First-principles data

epsilon-Cu$_3$Sn (Pmmn, orthorhombic), [100]–[010] shear strain: +2.4% / DFT (r2SCAN) / electronic density of states near the Fermi level (within about 0.2 eV) 0.258 states/eV per atom / strain energy 1.675 meV atom⁻¹ / stress in shear 1.536 GPa
rhombohedral CsInTlBi (R3m, rhombohedral) / DFT (r2SCAN) / ρ 6.572 g/cm3 / average nearest-neighbour interatomic distance 3.353 Å / average In-site bond length (6 nearest neighbors) 3.490 Å
trigonal SnZnSSe (P3m1, trigonal), +2% isotropic strain within the (0001) plane / DD-RSH-CAM / computed min. direct gap 1.473 eV
cubic TaTi$_2$ (Fd-3m, cubic) / WC / electronic density of states near the Fermi level (within about 0.2 eV) 1.841 states/eV per atom / spin polarisation near the Fermi level 8.30 % / largest local spin magnetic moment μ$_{spin}$ 0.510 μ_B